Task: estimate the r2SCAN+rVV10 result for the reaction Zn-O + NH3 → Zn-NH2 + H-O of one molecule with one Zn-O bond in ZnSnO$_{3}$ in the amorphous state (at one 2.1 Å bond picked as typical, with the attacked Zn bonded to 6 O, and the leaving O to 3 Zn and 1 Sn at angles of 89°, 107° and 148° to the bond, with the molecule beside it, before it reacts) (remark: a learned potential made the glass; other bonds change too).
Answer: Bader charge of the attacked Zn 1.33 e, Bader charge of the leaving O -1.26 e, Bader charge of the molecule's N -1.34 e and Bader charge of the transferred H 0.45 e